Simulation summary

According to r2SCAN meta-GGA, a (10-10) slab of NiAs-type SnCu (slab thickness = 14.1 Å) (remark: doubtful: it includes the strain energy of another functional's geometry) has a surface energy σ of 0.90 J m⁻².